Computed values

| crystal | space group | system | method | result |
|---|---|---|---|---|
| Mg2SSe | P3m1 | - | r2SCAN meta-GGA | lattice parameter a 4.105 Å; c 13.34 Å |
| Ga8Se5S3 | P3m1 | - | r2SCAN+D3(BJ) | lattice parameter a 3.690 Å; c 31.81 Å |
| InGa3Se4 | P3m1 | Al substituting for In, 1 in 4 | r2SCAN+D3(BJ) | lattice parameter a 3.802 Å; average nearest-neighbor distance at the 4-coordinate dopant site 2.435 Å |
| FeLiO2 | I4_1/amd | Co_Fe defect, 1 of 8 replaced | DFT (PBEsol) | lattice parameter a 3.978 Å; c 8.163 Å; average nearest-neighbor distance at the 6-coordinate dopant site 1.924 Å; change in cell volume per atom -0.122 % |
| NbWO4 | P-6m2 | Al_Nb defect, 1 of 4 replaced | PBE+D3(BJ) | lattice parameter a 2.869 Å; c 9.864 Å; average nearest-neighbor distance at the 6-coordinate dopant site 1.965 Å; change in cell volume per atom -1.464 % |
| Sn2CuCo | P-3m1 | Zn_Co defect, 11.1% Zn-doped | r2SCAN meta-GGA | lattice parameter a 4.034 Å; c 5.065 Å; average nearest-neighbor distance at the 8-coordinate dopant site 2.696 Å; change in cell volume per atom 1.382 % |
| Ge3Si11C2 | Cm | - | DFT (PBEsol) | lattice parameter a 25.15 Å; lattice constant b 3.647 Å; c 6.379 Å; ρ_calc 3.229 g/cm³; average nearest-neighbor distance ⟨dNN⟩ 2.146 Å; ∠(a, c) of the conventional cell 104.5 deg |
| MgScGaO4 | R3m | - | DFT (PBE) | lattice parameter a 3.333 Å; c 25.33 Å |